Calculated properties

At the r2SCAN's bands with HSE06's correction to the gap (with spin-orbit coupling) level, MgAl2Te4 (space group I-4) (temperature: 300, carriers: electrons, doping: 19) shows a computed band gap with spin-orbit coupling of 2.69 eV.

According to HSE06 hybrid DFT, Cd3HgS4 (space group #215) has a computed band gap of 1.63 eV.

According to r2SCAN+rVV10, ScTlS2 (space group #194) has a net moment of 0.00 μB/atom.

According to HSE06 hybrid DFT, Ca2ZnAsN (space group P4/mmm) has a volume of 18.6 Å³/atom.

According to r2SCAN meta-GGA, the (010) surface of AgGaTeSe (space group Cc) has a surface energy of 0.29 J/m2.

At the AMSET without the carriers' screening of phonons (r2SCAN's bands fitted to HSE06's, with spin-orbit coupling) level, chalcopyrite ZnSiAs2 (space group #122) shows a mobility of electrons at 600 K by AMSET of 208 cm²/(V s), a peak power factor with electrons at 600 K by AMSET of 65.5 μW/(cm K²), a Seebeck coefficient with 10¹⁹ electrons per cm³ at 600 K by AMSET of -384 μV/K, a peak figure of merit with electrons at 600 K for an assumed lattice of 1.69, a mobility of electrons at 600 K by AMSET along the second-best axis of 213 cm²/(V s) and a rate at which polar phonons scatter electrons in the pure crystal at 600 K of 21.3 per ps.

At the r2SCAN meta-GGA level, Pd6Rh7 (space group #166) shows a volume of 15.2 Å³/atom.

According to derived from AMSET without the carriers' screening of phonons (r2SCAN's bands fitted to HSE06's, with spin-orbit coupling), and from the phonons' Boltzmann equation (r2SCAN+rVV10), AlInCu2Se2S2 (space group #1) has a peak figure of merit with electrons at 600 K for the lattice scaled from 300 K of 0.136.

At the r2SCAN's bands fitted to HSE06's (with spin-orbit coupling) level, M'-TaYO4 (space group #13) shows a band gap of the bands used, in HSE06 with spin-orbit coupling of 5.68 eV.

According to r2SCAN meta-GGA, CoFe3Nb2 (space group #194) has a net moment of 1.48 μB/atom.

According to DD-RSH-CAM with spin-orbit coupling, Rb2Ca2Be3F12 (space group P213) has a computed band gap of 14.01 eV.

According to r2SCAN+U, VMg3O4 (space group #13) has an energy of formation of -2.81 eV/atom.

According to r2SCAN meta-GGA, Ti7ZrN8 (space group #225) has a computed band gap of 0.00 eV.

According to r2SCAN meta-GGA, InMg2CuSe4 (space group #8) has a net moment of 0.00 μB/atom.

According to r2SCAN meta-GGA, LaRhSbO6 (space group P312) has a density of 6.14 g/cm³, an energy above competing phases of 41 meV/atom and a cohesive energy of 5.22 eV/atom.

According to r2SCAN+rVV10 with independent particles and HSE06's gap, at long wavelengths, Zr3O3N2 (space group Cmcm) has a long-wave birefringence by independent particles of 0.155 and a long-wave refractive index by independent particles of 2.26.